DFT results

antiferrodistortive SrTiO3, Mo at the Ti position, charge -1, spin 3/2, about C4h symmetry, nucleus: Mo with 6 O at 2.02 Å, part of the defect and with the most spin by r²SCAN on HSE06 geometries (remark: transition-metal guests' couplings missed their lab check; some of the distortion may be the host's own; the orbital term is left out, and may be large) => isotropic hyperfine coupling constant a_iso of ⁹⁵Mo 66.8 MHz, molybdenum-95 axial hyperfine coupling b (A∥ = a + 2b) 0.07 MHz
wurtzite ZnO in P63mc, Mo on Zn's site, charge +2, spin 1, about C3v symmetry, nucleus: Mo with 5 O at 1.91 to 2.19 Å, part of the defect and with the most spin by DD-PBE0 on HSE06 geometries (remark: transition-metal guests' couplings missed their lab check; the orbital term is left out, and may be large) => isotropic hyperfine coupling constant a_iso of ⁹⁵Mo 92.1 MHz, molybdenum-95 axial hyperfine coupling b (A∥ = a + 2b) -15.7 MHz